Calculated properties

Li<sub>2</sub>CN<sub>2</sub> [I4/mmm] was studied in derived from r²SCAN and from AFQMC on cohesion (with the RPA's size correction), where its cohesive energy per unit volume (AFQMC) equals 0.414 eV/Å³. cubic Cs<sub>3</sub>Sb was studied in r2SCAN, where its mean atomic volume equals 49 Å3/atom. Y<sub>6</sub>FeSb<sub>2</sub> [Pmm2] was studied in r2SCAN, where its ΔE<sub>f</sub> equals -0.6 eV/atom. PbCd(CN<sub>2</sub>)<sub>2</sub> [I-42d] was studied in r²SCAN+rVV10, where its computed direct gap E<sub>g</sub>^dir equals 2.82 eV. Within r2SCAN, CsYZn<sub>3</sub>Te<sub>5</sub> [R3m] is found to have a volumetric mass density of 5.33 g/cm^3, an energy above the lowest-energy combination of other phases of 41 meV/atom and an E<sub>coh</sub> of 3.03 eV/atom. KCu<sub>2</sub>ClF<sub>5</sub> [Cc] was studied in PBE, unrelaxed, where its avg. AM spin splitting (DFT-PBE) equals 0.039 eV, its maximum altermagnetic spin splitting (PBE) equals 0.17 eV, its degree of spin polarisation of a current flowing in the optimum direction at the PBE level equals 32 % and its maximum local magnetic moment (PBE) equals 0.69 Bohr magnetons. Within r2SCAN, witherite (BaCO<sub>3</sub>) is found to have a rigidity modulus of 23 GPa and a Young's modulus of elasticity of 61 GPa. Within r2SCAN, CaB<sub>2</sub>C<sub>4</sub> [Amm2] is found to have a computed VBM–CBM gap of 0.1 eV. Li<sub>3</sub>DyS<sub>3</sub> [Pm] was studied in r2SCAN, where its ΔE<sub>f</sub> equals -1.8 eV/atom. AcCuP [P6<sub>3</sub>/mmc] was studied in r2SCAN, where its mean atomic volume equals 22 Å3/atom. Within HSE06, K<sub>3</sub>TeO<sub>3</sub>F<sub>3</sub> [R3] is found to have a computed direct gap E<sub>g</sub>^dir of 4.82 eV. Within r2SCAN, Sb6O13 [Cm] is found to have a ΔE<sub>f</sub> of -1.4 eV/atom. When Sb6O13 (Fd-3m) is measured, the formation enthalpy is -2805.8 kJ/mol (298 K). Within r2SCAN, LuMgScSe<sub>4</sub> [Imma] is found to have a computed direct gap E<sub>g</sub>^dir of 1.64 eV. Within r2SCAN, Mg<sub>3</sub>(O<sub>2</sub>)<sub>4</sub> [R-3m] is found to have a volumetric mass density of 2.80 g/cm^3, an energy above the lowest-energy combination of other phases of 249 meV/atom and an E<sub>coh</sub> of 3.92 eV/atom. Within HSE06, Tl<sub>2</sub>Hf<sub>3</sub>O<sub>7</sub> [P2<sub>1</sub>/m] is found to have a ΔE<sub>f</sub> of -2.8 eV/atom. FeSbO<sub>4</sub> [P-42<sub>1</sub>m] was studied in HSE06, where its computed VBM–CBM gap equals 3.3 eV.